Crystal, System, Functional, Remark, Desorption energy of the gaseous product [eV]
hydroxylated α-cristobalite SiO2(101) with 4.9 single silanols per nm², "reaction O-Ga(NMe2)2* + H → O-Ga(NMe2)(NMeCH2)* + H2 (hydrogen abstraction by a radical; following O-H* + Ga(NMe2)3 → O-Ga(NMe2)2* + HNMe2; the grafted Ga is bonded to one O and one OH of the surface), 1.63 nm² slab cell", RPBE//r²SCAN+rVV10, not checked against measurements; includes a rearrangement after desorption, -0.08